Simulation summary

formula; system; functional; remark; energy of the segregated solute minus that of the solute on a substitutional site in bulk Ir [eV]
P segregated at the Σ7 (321)[-111] symmetric tilt grain boundary in fcc Ir; one solute per 0.83 nm² of GB, occupying the Ir site that is most compressed; r²SCAN; this method missed its lab check; -0.33